Computed values

Task: estimate the LAK on r2SCAN geometries result for an O atom (bonded to 1 In, 1 Ga and 1 Zn; 1.95 Å from the defect) at an O vacancy holding two H (charge +2; as one H on metal and a hydroxyl; the missing O was bonded to 3 In and 1 Zn; nearest metals In at 1.8 Å, Zn at 2.0 Å, In at 2.4 Å, In at 2.6 Å and Ga at 3.5 Å) in amorphous form of InGaZnO4 (remark: such values missed their lab check; a learned potential made the glass; includes a lasting rearrangement of the glass).
Answer: C_Q(¹⁷O) 2.89 MHz

Task: estimate the HSE06 on r2SCAN geometries result for an O atom (bonded to 2 In and 2 Zn; 3.40 Å from the defect) at interstitial H (charge -1; as a hydroxyl; nearest metals Zn at 2.4 Å, Zn at 2.6 Å, Zn at 2.7 Å, Zn at 2.7 Å and Zn at 2.9 Å) in amorphous In-Zn oxide (In:Zn = 1:1) (remark: such values missed their lab check; a learned potential made the glass; it may ionize in a larger cell; metals trap two of the electrons, and in HSE06 such forms are almost never as stable as charge +1; includes a lasting rearrangement of the glass; the sign means little, as η is near 1).
Answer: C_Q(¹⁷O) 2.66 MHz

Q: What does HSE06 on r2SCAN geometries give for an O atom (bonded to 2 In and 1 Ga; 1.80 Å from the defect) at interstitial H (charge +1; as a hydroxyl; nearest metals Zn at 2.4 Å, In at 2.5 Å, In at 2.7 Å, Ga at 3.0 Å and In at 3.0 Å) in amorphous In-Ga-Zn-O (In:Ga:Zn = 3:1:2) (remark: such values missed their lab check; a learned potential made the glass)?
A: The C_Q(¹⁷O) is 4.20 MHz.

Task: estimate the LAK on r2SCAN geometries result for an O atom (bonded to 2 In and 2 Zn; 2.96 Å from the defect) at interstitial H (charge -1; as a hydroxyl; nearest metals Zn at 2.3 Å, Zn at 2.4 Å, Zn at 2.5 Å, In at 2.8 Å and Zn at 3.0 Å) in indium zinc oxide (amorphous, 1 In per 2 Zn) (remark: such values missed their lab check; a learned potential made the glass; metals trap two of the electrons, and in HSE06 such forms are almost never as stable as charge +1).
Answer: C_Q(¹⁷O) 3.10 MHz

Task: estimate the r²SCAN result for an O atom (bonded to 2 In and 1 Ga; 3.10 Å from the defect) at interstitial H (charge -1; as H on metal; nearest metals In at 1.8 Å, Ga at 2.3 Å, Ga at 2.9 Å, In at 3.0 Å and Ga at 3.2 Å) in indium gallium oxide (amorphous, 1 In per 1 Ga) (remark: such values missed their lab check; a learned potential made the glass; usually not the lowest form at this charge).
Answer: C_Q(¹⁷O) 4.78 MHz and electric-field-gradient (EFG) asymmetry η 0.49

Q: What does HSE06 on r2SCAN geometries give for an O atom (bonded to 3 In; 2.85 Å from the defect) at an O vacancy holding one H (charge +1; as H on metal; the missing O was bonded to 3 In and 1 Zn; nearest metals Zn at 1.9 Å, In at 2.2 Å, In at 2.4 Å, In at 2.6 Å and In at 3.5 Å) in amorphous In-Ga-Zn-O (In:Ga:Zn = 2:1:1) (remark: such values missed their lab check; a learned potential made the glass)?
A: The C_Q(¹⁷O) is 5.30 MHz.

Task: estimate the LAK on r2SCAN geometries result for an O atom (bonded to 1 In, 2 Ga and 1 Zn at 1.85 to 2.37 Å) in amorphous In-Ga-Zn oxide (In:Ga:Zn = 2:2:1) (defect-free, quenched sample 7) (remark: such values missed their lab check; a learned potential made the glass; the sign means little, as η is near 1).
Answer: C_Q(¹⁷O) 3.30 MHz

Task: estimate the LAK on r2SCAN geometries result for an O atom (bonded to 1 In, 1 Ga and 1 Zn at 1.82 to 2.08 Å) in amorphous In-Ga-Zn-O (In:Ga:Zn = 1:3:6) (quenched sample no. 2, free of defects) (remark: such values missed their lab check; a learned potential made the glass).
Answer: C_Q(¹⁷O) 4.95 MHz

Q: What does LAK on r2SCAN geometries give for an O atom (bonded to 2 In and 2 Zn at 2.01 to 2.31 Å) in amorphous In-Ga-Zn-O (In:Ga:Zn = 1:1:2) (quenched sample no. 4, free of defects) (remark: such values missed their lab check; a learned potential made the glass; the sign means little, as η is near 1)?
A: The C_Q(¹⁷O) is -2.94 MHz.

Q: What does r²SCAN give for an O atom (bonded to 2 In and 2 Zn; to 1 In, 1 Ga and 2 Zn without the defect; 3.32 Å from the defect) at interstitial H (charge -1; as a hydroxyl; nearest metals Ga at 2.5 Å, In at 2.5 Å, In at 2.6 Å, In at 2.7 Å and Zn at 2.8 Å) in amorphous In-Ga-Zn-O (In:Ga:Zn = 1:1:4) (remark: such values missed their lab check; a learned potential made the glass; it may ionize in a larger cell; metals trap two of the electrons, and in HSE06 such forms are almost never as stable as charge +1; includes a lasting rearrangement of the glass)?
A: The C_Q(¹⁷O) is 1.92 MHz and the electric-field-gradient (EFG) asymmetry η is 0.44.

Q: What does r²SCAN give for an O atom (bonded to 3 In; 3.40 Å from the defect) at an O vacancy holding one H (charge -1; as H on metal; the missing O was bonded to 3 In; nearest metals In at 1.4 Å, In at 1.9 Å, In at 2.3 Å, In at 3.1 Å and In at 3.8 Å) in amorphous form of In2O3 (remark: such values missed their lab check; a learned potential made the glass; metals trap two of the electrons, and in HSE06 such forms are almost never as stable as charge +1)?
A: The C_Q(¹⁷O) is 5.53 MHz and the electric-field-gradient (EFG) asymmetry η is 0.29.

Q: What does HSE06 on r2SCAN geometries give for an O atom (bonded to 1 Ga and 3 Zn; to 4 Zn without the defect; 3.45 Å from the defect) at interstitial H (charge +1; as a hydroxyl; nearest metals Ga at 2.5 Å, Zn at 2.7 Å, In at 2.8 Å, Ga at 3.4 Å and Ga at 3.4 Å) in amorphous In-Ga-Zn-O (In:Ga:Zn = 1:3:2) (remark: such values missed their lab check; a learned potential made the glass)?
A: The C_Q(¹⁷O) is 5.26 MHz.